Computed values

r2SCAN+rVV10 predicts that a freestanding (112)-oriented tetragonal Hf0.5Zr0.5O2 (P42/nmc) thin film with a thickness of 8 cation layers (Miller indices referred to a 3.6 × 3.6 × 5.2 Å cell, alternating Hf and Zr planes, 1 O each replaced by 2 F per surface per 37 Å² cell) (remark: not checked against measurements; it may have no barrier to the lower form; only metastable) has a spacing between cation layers 7 and 8 (counted from the face with the higher vacuum level) of 1.626 Å.
r2SCAN+rVV10 gives an unsupported ultrathin film of rutile-phase TiO2 (P42/mnm) consisting of 10 cation planes parallel to (001) (2×2 slab, coverage of 8 HF per 84 Å² on each face) (remark: not checked against measurements; sensitive to the arrangement of H) a spacing between cation layers 7 and 8 (counted from the face with the higher vacuum level) of 1.507 Å, a spacing between cation layers 8 and 9 (counted from the face with the higher vacuum level) of 1.449 Å and a spacing between cation layers 9 and 10 (counted from the face with the higher vacuum level) of 1.502 Å.